{"formula": "β-Ga2O3", "case": "calcium–indium complex (CaGa–InGa), charge 0, spin 1/2, on the Ga site with 6 O at a mean 2.00 Å and the Ga site with 6 O at a mean 2.00 Å, about C1 symmetry, nucleus: Ca with 6 O at 2.14 to 2.32 Å, part of the defect, 2.32 Å from the atom with the most spin", "xc": "DFT-HSE06", "remark": "the isotropic part lacks core polarization", "⁴³Ca principal hyperfine constant A1 (smallest in magnitude) [MHz]": 1.32, "Ca-43 hyperfine principal value with the intermediate modulus [MHz]": 2.59, "Ca-43 hyperfine principal value with the largest modulus [MHz]": 2.68}
{"formula": "Mo3Al intermetallic", "sg": "#223", "case": "molybdenum-site ruthenium (RuMo)", "xc": "DFT-r2SCAN", "remark": "not checked against measurements", "solution energy of Ru relative to bulk Ru and bulk Mo [eV]": 0.14}
{"formula": "interstitial H near the interface of pseudomorphic Si on Si0.75Ge0.25(001)", "case": "2.7 Å deep in Si0.75Ge0.25 from interface 1, bonded to 2 Si in the +1 charge state and to 1 Si in the -1 state", "xc": "DFT-HSE06", "remark": "one site in one model; a metastable level; this method missed its lab check", "trap energy ET − EV for the +1/0 transition, with respect to the Si0.75Ge0.25 valence band [eV]": 0.73, "depth of the (+1/0) level below the Si0.75Ge0.25 conduction band minimum [eV]": 0.28, "Et − Ev (+1/0), Si [eV]": 0.89, "CTL (+1/0) depth below the Si CBM [eV]": 0.09, "trap energy ET − EV for the 0/-1 transition, with respect to the Si0.75Ge0.25 valence band [eV]": 0.43, "depth of the (0/-1) level below the Si0.75Ge0.25 conduction band minimum [eV]": 0.58}
{"formula": "2H-MoTe2", "sg": "P63/mmc", "case": "Ni on Mo's site", "xc": "r²SCAN+rVV10 with HSE06 band edges", "remark": "a further charge may be stable; this method missed its lab check", "lowest stable net charge [e]": -1}
{"formula": "HCO on O-precovered Ru(0001) (11.8 O/nm²)", "case": "slab area 1.02 × 10⁻¹⁴ cm² per cell", "xc": "RPBE//rev-vdW-DF2", "remark": "the same calculation in rev-vdW-DF2 missed its lab check on clean surfaces; an adsorbed state may be short-lived", "adsorption energy difference from the bare surface (positive if weaker) [eV]": 0.90}
{"formula": "tantalum nitride (Ta4N5)", "sg": "#87", "case": "tantalum-site vanadium", "xc": "DFT-r2SCAN", "remark": "not checked against measurements", "solution energy of V relative to bulk V and bulk Ta [eV]": -0.09}
{"formula": "surface reaction CHCHCHC(ads) + O(ads) → CCHCHC(ads) + OH(ads) on Pt(111)", "xc": "rev-vdW-DF2", "TS C···H distance (bond cleavage) [angstrom]": 1.38, "forming H-O bond distance at the TS [angstrom]": 1.33, "ν_imag of the transition state (magnitude, slab frozen) [1/cm]": 1648, "net adsorbate charge at the transition state from Bader analysis [e]": -0.83, "ZPVE correction to the forward barrier height [eV]": -0.17}
{"formula": "silyl-transfer reaction HfF4 + Si2Cl6 → Hf(SiCl3)F3 + SiCl3F in the gas phase", "xc": "CCSD(T)//ωB97X-D3(BJ)", "remark": "not checked against measurements; an atom bridges the metal and another atom in the product", "molar reaction enthalpy ΔrH at T = 298 K [kJ mol⁻¹]": 70.8}
{"formula": "regular Si-Si bond with added 2 H near the interface of SiO2 on relaxed Si0.5Ge0.5(001)", "case": "d_int = 0.7 Å (in Si0.5Ge0.5, from interface #2)", "xc": "HISS", "remark": "one site in one model; one charge is only metastable; the same calculation in HSE06 missed its lab check", "trap energy ET − EV for the +1/0 transition, with respect to the Si0.5Ge0.5 valence band [eV]": -2.30}
{"formula": "alpha-Al2O3", "sg": "R-3c", "case": "Ga on Al's site next to interstitial H, charge 0, spin 1/2, about C3 symmetry, nucleus: Al with 6 O at 1.85 to 1.99 Å, 2.79 Å from the atom with the most spin, mean of 6 alike", "xc": "PBEsol on HSE06 geometries", "remark": "this charge is never the stable one", "aluminum-27 nuclear quadrupole coupling eQV_zz/h [MHz]": 1.80, "spin density integrated over the atom's Voronoi cell [electrons]": 0.000}
{"formula": "third intermediate in the aqueous cleavage of the Ge-O bond of Ge(OH)-OGeOH (a cluster model of GeO) by HF with H3O⁺", "case": "3 further explicit waters, etchant at 1 mol/L, its parts already together, associative path; at this point: adduct", "xc": "B3LYP-D4/C-PCM", "Ge-O bond distance (bond to the leaving group) [angstrom]": 2.007, "interatomic distance between Ge and F in the new bond [angstrom]": 1.860, "bond angle between the newly attached and departing groups [degrees]": 91}
{"formula": "reaction Ti(C6H6)* → Ti(cyclo[CCHCHCHCHCH])* + H* on Si/Ti-terminated Ti5Si3(0001)", "xc": "harmonic transition-state theory on rev-vdW-DF2", "remark": "this method missed its lab check on barriers; the program warned about an electronic state", "log10 kf(200 °C) in s⁻¹": 6.0, "log10 kf(300 °C) in s⁻¹": 7.3, "log10 kf(400 °C) in s⁻¹": 8.3, "log10 of the reverse rate constant in s⁻¹ at 300 °C, per site at unit coverages": -0.2}